crystal & symmetry & functional & result \\
\hline
SrBaAs$_{2}$ & No. 189 & r2SCAN+rVV10 & main component V$_{zz}$ of the EFG tensor at Ba -1.89 ×10²¹ V/m²; asymmetry parameter of the electric field gradient at Ba 0.35; abs(C$_{Q}$) for Ba 10.8 MHz; highest Ba NQR frequency 5.49 MHz; main component V$_{zz}$ of the EFG tensor at Sr -1.95 ×10²¹ V/m²; asymmetry parameter of the electric field gradient at Sr 0.06 \\
RuLiNa$_{3}$O$_{5}$ & No. 2 & r2SCAN & main component V$_{zz}$ of the EFG tensor at Li 0.125 ×10²¹ V/m²; asymmetry parameter of the electric field gradient at Li 0.91; abs(C$_{Q}$) for Li 0.121 MHz; highest Li NQR frequency 0.069 MHz; main component V$_{zz}$ of the EFG tensor at Ru 10.2 ×10²¹ V/m²; asymmetry parameter of the electric field gradient at Ru 0.74 \\
In$_{2}$Ba$_{4}$Se$_{2}$S$_{5}$ & No. 127 & r2SCAN+rVV10 & main component V$_{zz}$ of the EFG tensor at In 4.76 ×10²¹ V/m²; asymmetry parameter of the electric field gradient at In 0.59; abs(C$_{Q}$) for In 88.8 MHz; highest In NQR frequency 14.4 MHz; main component V$_{zz}$ of the EFG tensor at Se -18.4 ×10²¹ V/m²; asymmetry parameter of the electric field gradient at Se 0.02 \\
TlClO4 & Pnma & r2SCAN & main component V$_{zz}$ of the EFG tensor at Tl -3.11 ×10²¹ V/m²; asymmetry parameter of the electric field gradient at Tl 0.23; main component V$_{zz}$ of the EFG tensor at Cl -0.52 ×10²¹ V/m²; asymmetry parameter of the electric field gradient at Cl 0.59; abs(C$_{Q}$) for Cl 1.04 MHz; highest Cl NQR frequency 0.546 MHz \\
Tl3CeSb2Te6 & C2/m & r2SCAN+rVV10 & main component V$_{zz}$ of the EFG tensor at Sb -2.93 ×10²¹ V/m²; asymmetry parameter of the electric field gradient at Sb 0.23; abs(C$_{Q}$) for Sb 38.4 MHz; highest Sb NQR frequency 11.4 MHz \\
Sc4Nb2N3S3 & C2/c & r2SCAN & main component V$_{zz}$ of the EFG tensor at Nb 2.17 ×10²¹ V/m²; asymmetry parameter of the electric field gradient at Nb 0.48; abs(C$_{Q}$) for Nb 16.8 MHz; highest Nb NQR frequency 2.75 MHz \\
Co$_{9}$Mg$_{2}$Y & No. 166 & r2SCAN & main component V$_{zz}$ of the EFG tensor at Y 7.07 ×10²¹ V/m²; asymmetry parameter of the electric field gradient at Y 0.06; main component V$_{zz}$ of the EFG tensor at Mg -0.05 ×10²¹ V/m²; asymmetry parameter of the electric field gradient at Mg 0.87; abs(C$_{Q}$) for Mg 0.233 MHz; highest Mg NQR frequency 0.063 MHz \\
BiSrLiS$_{3}$ & No. 11 & r2SCAN & main component V$_{zz}$ of the EFG tensor at Li 0.044 ×10²¹ V/m²; asymmetry parameter of the electric field gradient at Li 0.16; abs(C$_{Q}$) for Li 0.042 MHz; highest Li NQR frequency 0.021 MHz; main component V$_{zz}$ of the EFG tensor at Sr 2.63 ×10²¹ V/m²; asymmetry parameter of the electric field gradient at Sr 0.53 \\
BaAcGa$_{3}$O$_{7}$ & Cmm2 & r2SCAN & main component V$_{zz}$ of the EFG tensor at Ba -11.5 ×10²¹ V/m²; asymmetry parameter of the electric field gradient at Ba 0.16; abs(C$_{Q}$) for Ba 65.6 MHz; highest Ba NQR frequency 33.0 MHz; main component V$_{zz}$ of the EFG tensor at Ac -42.5 ×10²¹ V/m²; asymmetry parameter of the electric field gradient at Ac 0.34 \\
TiPtAl & P63/mmc & r2SCAN & main component V$_{zz}$ of the EFG tensor at Al 3.47 ×10²¹ V/m²; asymmetry parameter of the electric field gradient at Al 0.00; abs(C$_{Q}$) for Al 12.3 MHz; highest Al NQR frequency 3.69 MHz \\
Cu$_{4}$Ni$_{2}$La$_{3}$ & No. 12 & r2SCAN & main component V$_{zz}$ of the EFG tensor at Ni 4.36 ×10²¹ V/m²; asymmetry parameter of the electric field gradient at Ni 0.32; abs(C$_{Q}$) for Ni 17.1 MHz; highest Ni NQR frequency 8.69 MHz \\
ZnMo2O4 & Fd-3m & r2SCAN+U & main component V$_{zz}$ of the EFG tensor at Zn 1.12 ×10²¹ V/m²; asymmetry parameter of the electric field gradient at Zn 0.51; abs(C$_{Q}$) for Zn 3.31 MHz; highest Zn NQR frequency 0.950 MHz; main component V$_{zz}$ of the EFG tensor at Mo 0.85 ×10²¹ V/m²; asymmetry parameter of the electric field gradient at Mo 0.36 \\
La4InSnO & Cmcm & r2SCAN & main component V$_{zz}$ of the EFG tensor at O 3.36 ×10²¹ V/m²; asymmetry parameter of the electric field gradient at O 0.02; abs(C$_{Q}$) for O 2.08 MHz; highest O NQR frequency 0.623 MHz \\
Ag$_{2}$LaF$_{6}$ & No. 12 & r2SCAN & main component V$_{zz}$ of the EFG tensor at Ag 3.84 ×10²¹ V/m²; asymmetry parameter of the electric field gradient at Ag 0.91; main component V$_{zz}$ of the EFG tensor at La -5.64 ×10²¹ V/m²; asymmetry parameter of the electric field gradient at La 0.25; abs(C$_{Q}$) for La 28.1 MHz; highest La NQR frequency 5.99 MHz \\
In$_{6}$RuMg$_{12}$ & No. 148 & r2SCAN & main component V$_{zz}$ of the EFG tensor at Ru -2.65 ×10²¹ V/m²; asymmetry parameter of the electric field gradient at Ru 0.00; abs(C$_{Q}$) for Ru 29.4 MHz; highest Ru NQR frequency 8.83 MHz; main component V$_{zz}$ of the EFG tensor at In -7.38 ×10²¹ V/m²; asymmetry parameter of the electric field gradient at In 0.91 \\
C$_{4}$H$_{6}$AgF$_{6}$N$_{2}$Sb & No. 14 & r2SCAN+rVV10 & main component V$_{zz}$ of the EFG tensor at Ag -21.3 ×10²¹ V/m²; asymmetry parameter of the electric field gradient at Ag 0.22; main component V$_{zz}$ of the EFG tensor at Sb -1.88 ×10²¹ V/m²; asymmetry parameter of the electric field gradient at Sb 0.16; abs(C$_{Q}$) for Sb 24.7 MHz; highest Sb NQR frequency 7.38 MHz \\
BiZrHfSb & No. 187 & r2SCAN+rVV10 & main component V$_{zz}$ of the EFG tensor at Hf -7.62 ×10²¹ V/m²; asymmetry parameter of the electric field gradient at Hf 0.00; abs(C$_{Q}$) for Hf 621 MHz; highest Hf NQR frequency 133 MHz; main component V$_{zz}$ of the EFG tensor at Zr -2.95 ×10²¹ V/m²; asymmetry parameter of the electric field gradient at Zr 0.00 \\
Sc$_{4}$SbTe$_{4}$ & No. 12 & r2SCAN+rVV10 & main component V$_{zz}$ of the EFG tensor at Sb 0.11 ×10²¹ V/m²; asymmetry parameter of the electric field gradient at Sb 0.22; abs(C$_{Q}$) for Sb 1.49 MHz; highest Sb NQR frequency 0.441 MHz \\
AlGa$_{9}$Zn$_{2}$ & No. 123 & r2SCAN & main component V$_{zz}$ of the EFG tensor at Zn -3.21 ×10²¹ V/m²; asymmetry parameter of the electric field gradient at Zn 0.00; abs(C$_{Q}$) for Zn 9.47 MHz; highest Zn NQR frequency 2.84 MHz; main component V$_{zz}$ of the EFG tensor at Al -1.12 ×10²¹ V/m²; asymmetry parameter of the electric field gradient at Al 0.00 \\
Al$_{6}$Ru$_{5}$Co & No. 71 & r2SCAN & main component V$_{zz}$ of the EFG tensor at Co 1.67 ×10²¹ V/m²; asymmetry parameter of the electric field gradient at Co 0.41; abs(C$_{Q}$) for Co 16.9 MHz; highest Co NQR frequency 3.57 MHz \\
NiLa$_{2}$Sr & No. 160 & r2SCAN & main component V$_{zz}$ of the EFG tensor at Sr 0.32 ×10²¹ V/m²; asymmetry parameter of the electric field gradient at Sr 0.00; abs(C$_{Q}$) for Sr 2.38 MHz; highest Sr NQR frequency 0.397 MHz; main component V$_{zz}$ of the EFG tensor at Ni -1.10 ×10²¹ V/m²; asymmetry parameter of the electric field gradient at Ni 0.00 \\
Zn$_{3}$TiMg$_{2}$ & No. 123 & r2SCAN & main component V$_{zz}$ of the EFG tensor at Mg -0.12 ×10²¹ V/m²; asymmetry parameter of the electric field gradient at Mg 0.00; abs(C$_{Q}$) for Mg 0.573 MHz; highest Mg NQR frequency 0.172 MHz; main component V$_{zz}$ of the EFG tensor at Ti 3.72 ×10²¹ V/m²; asymmetry parameter of the electric field gradient at Ti 0.00 \\
ZrTlNaBr$_{6}$ & No. 163 & r2SCAN+rVV10 & main component V$_{zz}$ of the EFG tensor at Na 0.137 ×10²¹ V/m²; asymmetry parameter of the electric field gradient at Na 0.00; abs(C$_{Q}$) for Na 0.344 MHz; highest Na NQR frequency 0.172 MHz; main component V$_{zz}$ of the EFG tensor at Tl 0.80 ×10²¹ V/m²; asymmetry parameter of the electric field gradient at Tl 0.00 \\
Nb$_{3}$PTe$_{3}$ & No. 176 & r2SCAN & main component V$_{zz}$ of the EFG tensor at Nb -3.61 ×10²¹ V/m²; asymmetry parameter of the electric field gradient at Nb 0.36; abs(C$_{Q}$) for Nb 27.9 MHz; highest Nb NQR frequency 4.60 MHz; main component V$_{zz}$ of the EFG tensor at P -0.07 ×10²¹ V/m²; asymmetry parameter of the electric field gradient at P 0.00 \\
Sr$_{5}$Te$_{4}$S & No. 139 & r2SCAN+rVV10 & main component V$_{zz}$ of the EFG tensor at S -2.06 ×10²¹ V/m²; asymmetry parameter of the electric field gradient at S 0.00; abs(C$_{Q}$) for S 3.46 MHz; highest S NQR frequency 1.73 MHz \\
PdNi$_{3}$Sr$_{2}$Sb$_{4}$ & No. 115 & r2SCAN & main component V$_{zz}$ of the EFG tensor at Sr 0.86 ×10²¹ V/m²; asymmetry parameter of the electric field gradient at Sr 0.28; abs(C$_{Q}$) for Sr 6.31 MHz; highest Sr NQR frequency 1.04 MHz; main component V$_{zz}$ of the EFG tensor at Pd 0.86 ×10²¹ V/m²; asymmetry parameter of the electric field gradient at Pd 0.00 \\
CrFr$_{2}$As$_{2}$ & No. 72 & r2SCAN+rVV10 & main component V$_{zz}$ of the EFG tensor at As 9.53 ×10²¹ V/m²; asymmetry parameter of the electric field gradient at As 0.39; abs(C$_{Q}$) for As 71.6 MHz; highest As NQR frequency 36.7 MHz \\
Sr3Sc(BO3)3 & R-3 & r2SCAN & main component V$_{zz}$ of the EFG tensor at Sr -4.53 ×10²¹ V/m²; asymmetry parameter of the electric field gradient at Sr 0.48; abs(C$_{Q}$) for Sr 33.4 MHz; highest Sr NQR frequency 5.47 MHz; main component V$_{zz}$ of the EFG tensor at B 2.71 ×10²¹ V/m²; asymmetry parameter of the electric field gradient at B 0.17 \\
Ga$_{3}$ZnMg & No. 11 & r2SCAN & main component V$_{zz}$ of the EFG tensor at Mg 0.71 ×10²¹ V/m²; asymmetry parameter of the electric field gradient at Mg 0.16; abs(C$_{Q}$) for Mg 3.42 MHz; highest Mg NQR frequency 1.02 MHz; main component V$_{zz}$ of the EFG tensor at Zn -2.44 ×10²¹ V/m²; asymmetry parameter of the electric field gradient at Zn 0.85 \\
AlAuEr & No. 62 & r2SCAN & main component V$_{zz}$ of the EFG tensor at Al 1.82 ×10²¹ V/m²; asymmetry parameter of the electric field gradient at Al 0.20; abs(C$_{Q}$) for Al 6.46 MHz; highest Al NQR frequency 1.92 MHz \\
SnTl$_{2}$LiBr$_{5}$ & No. 36 & r2SCAN+rVV10 & main component V$_{zz}$ of the EFG tensor at Li 0.059 ×10²¹ V/m²; asymmetry parameter of the electric field gradient at Li 0.41; abs(C$_{Q}$) for Li 0.057 MHz; highest Li NQR frequency 0.029 MHz; main component V$_{zz}$ of the EFG tensor at Sn -6.81 ×10²¹ V/m²; asymmetry parameter of the electric field gradient at Sn 0.34 \\
KLiAl2Cl8 & R-3 & r2SCAN+rVV10 & main component V$_{zz}$ of the EFG tensor at K 0.039 ×10²¹ V/m²; asymmetry parameter of the electric field gradient at K 0.00; abs(C$_{Q}$) for K 0.057 MHz; highest K NQR frequency 0.029 MHz; main component V$_{zz}$ of the EFG tensor at Li -0.01 ×10²¹ V/m²; asymmetry parameter of the electric field gradient at Li 0.00 \\